First-principles data

Calculations on As(0001)/cubic TaN(100) with r2SCAN+rVV10 yield an interface separation energy of 1.32 J/m², a minimum interfacial distance of 2.66 Å and a CPD of 1.24 eV.
Calculations on WTeS/ZrSe₂ bilayer with r2SCAN+rVV10 yield an interlayer binding energy of 15.6 meV/Å², a vertical distance between the layers of 3.37 Å and an interface dipole Δ of -0.0357 eV.
With r2SCAN+rVV10 with HSE06 band edges, we obtain for a film of CaF₂(111) on trigonal La₂O₃(0001) a ΔEv (CaF₂ relative to La₂O₃) of -2.53 eV and a ΔEc (CaF₂ relative to La₂O₃) of 1.69 eV.
With r2SCAN+rVV10 with HSE06 band edges, we obtain for a film of Bi₂MoO₆(110) on ZnSe(100), lattice match 2 a ΔEv (Bi₂MoO₆ relative to ZnSe) of -1.99 eV and a ΔEc (Bi₂MoO₆ relative to ZnSe) of -1.29 eV.